Calculated properties

We ran r²SCAN on substitutional nickel on the germanium site in zinc-blende GeSi (ordered model, neutral) (remark: rough, as its electronic state depends on the k-points) and found that its Ni–Si distance to the 2 nearest Si neighbors is 2.22 Å, its Ni–Si stretching force constant for the 2 nearest Si neighbors is 7.9 eV/Å², its Ni–Si distance (3rd to 4th nearest Si atoms) is 2.24 Å and its spring constant for stretching between nickel and the 3rd to 4th closest silicon atoms is 6.2 eV/Å².